compound  symmetry  case  functional  elastic shear modulus [GPa]  Young's modulus E [GPa]
orthorhombic ordered K0.5Na2.5VOS3  Pna2_1  -  PBEsol  10  28
monoclinic Cs5KO7Ti2  P2_1  -  r2SCAN  14  37
triclinic Cl5Ga3O  P-1  -  r2SCAN+rVV10  5  13
orthorhombic Fe8Mn6Si6TiV3  Pmmm  -  r2SCAN  163  402
rhombohedral AgSbTe2  R3m  -  r2SCAN+rVV10  8  23
Al2WCN2  R3m  -  r2SCAN  126  323
MgAl3B8  P6/mmm  no spin  r2SCAN  131  320
orthorhombic La2Pd3Si5  Ibam  -  r2SCAN  67  171